| Compound | Symmetry | Case | Method | Remark | Result |
|---|---|---|---|---|---|
| Mg4S2SeTe | I-42m | - | PBEsol | doubtful | hole conductivity effective mass (directional harmonic mean) 1.012 m_0 |
| monoclinic ZrSe3 | #11 | under biaxial strain of +2% in the (001) plane | r²SCAN+D3(BJ) | - | first-shell Zr bond distance (max.) 2.929 Å; strain perpendicular to the (001) plane -1.107 % |
| tetragonal Pt7W | #139 | - | SCAN | - | electronic density of states near the Fermi level (within about 0.2 eV) 1.010 states/eV per atom |
| Ni2Se3 | R-3m | - | LDA | - | electronic density of states near the Fermi level (within about 0.2 eV) 0.627 states/eV per atom |
| tetragonal FeCsSb | #129 | 4 GPa | mBEEF | - | electronic density of states near the Fermi level (within about 0.2 eV) 0.500 states/eV per atom; largest single-site spin moment (m_max) 2.850 Bohr magnetons |
| Sr2GeS3 | C2/c | - | PBEsol | - | hole conductivity effective mass (directional harmonic mean) 1.043 m_0; highest Gamma-point phonon wavenumber of the calculated cell 249.8 cm^-1 |
| monoclinic Zn2BaRb2S4 | #12 | - | r2SCAN | - | frequency of the lowest Γ-point optical mode (negative values denote imaginary frequencies) 46.32 cm^-1 |
| Co6Al5Ga3 | Pm | Pm order with 75% unlike pairs | PBEsol | - | formation energy -0.44 eV per atom |
| tetragonal GaNa3Te4 | #121 | - | HSE06 | - | atomic volume 37.4 A^3/atom |
| UPt2P2 | P4/nmm | - | LDA | - | electronic density of states near the Fermi level (within about 0.2 eV) 2.077 states/eV per atom; spin polarisation in the vicinity of the Fermi level 79.96 %; largest single-site spin moment (m_max) 2.083 Bohr magnetons |
| hexagonal CuScGe | #194 | - | PET-OMat-S (machine-learned potential) | - | Voigt–Reuss–Hill shear modulus 64.02 GPa; modulus of elasticity (Hill average) 157.3 GPa; elastic constant C11 224.3 GPa; elastic constant C12 72.14 GPa; elastic constant C13 55.83 GPa; elastic constant C33 110.1 GPa |
| tetragonal TaBaNO2 | #123 | - | SCAN | - | hole conductivity effective mass (directional harmonic mean) 0.303 m_0 |
| trigonal InZn6SrBa | #164 | ordering with P-3m1 symmetry, 0% of pairs unlike | PBEsol | - | atomic volume 21.2 A^3/atom |
| trigonal Sn2CuPd2Au | #156 | -0.5% axial strain in the [1-100] direction | r2SCAN | doubtful: the cells may differ in a second way, such as a distortion that only some of them made, so their differences needn't come from the stated change | shortest Cu–neighbor distance in the first coordination shell 2.673 Å |
| trigonal TaHfCN | #156 | - | PBEsol | - | atomic volume 11.7 A^3/atom |
| cubic Ru2CoSb | #225 | +3% biaxial strain parallel to (111), zero out-of-plane strain | PBEsol | - | electronic density of states near the Fermi level (within about 0.2 eV) 1.080 states/eV per atom; average band velocity magnitude at EF 2.045 10⁵ m/s; spin polarisation in the vicinity of the Fermi level -46.58 %; largest single-site spin moment (m_max) 1.858 Bohr magnetons; magnetocrystalline anisotropy energy (positive for an easy axis) -0.021 meV atom⁻¹; Ku -0.227 MJ/m³ |